DFT results

formula & system & method & remark & result \\
\hline
amorphous SiO2 with 1.4 free OH per nm² & ligand transfer O* + PCl3 → O-PCl2* + Cl*, which hands Cl to a top Si atom (originally bonded to 4 O), 1.45 nm² cell & ωB97M-V//r²SCAN+rVV10 & not checked against measurements; one patch of a glass that a learned potential made; the site is in a strained three-membered ring; the surface is metastable, as it has a lower form & adsorption energy before reaction (negative if bound) -0.54 eV; reaction energy (from the separated reactants to the product) -1.63 eV; reaction energy (from the separated reactants to the product, at the best site found) -1.77 eV \\
Si(111) surface with each topmost Si atom bonded to one H atom & etch step (*Si)GeH2(OH) + HCl(g) → *SiH + GeH2Cl(OH)(g) (HCl breaking the last Ge-Si back bond), 1.15 nm² cell & rev-vdW-DF2//r²SCAN+rVV10 & not checked against measurements & adsorption energy before reaction (negative if bound) -0.42 eV; reaction energy (from the separated reactants to the separated products) -0.29 eV; reaction energy (from the separated reactants to the adsorbed products, before desorption) -0.54 eV; desorption energy of the gaseous product 0.25 eV \\
Si$_{0.5}$Ge$_{0.5}$(100) (2×1) reconstruction with one F on each atom of the dimers & etch step F2(g) → F (on a further Ge and a further Ge) + F (on its neighbour Si), with the surface's Ge-Ge parted (the first reaction of F2 near the Ge-Si back bond of (*Si)2GeF2; once the site has reacted with 1 F2), at a site where one Ge atom starts bonded to F at 1.72, F at 1.77, Si at 2.39, Si at 2.40 Å, 1.22 nm² cell & RPBE//r²SCAN+rVV10 & not checked against measurements; one random arrangement of the alloy & adsorption energy before reaction (negative if bound) 0.18 eV; reaction energy (from the separated reactants to the product) -4.48 eV \\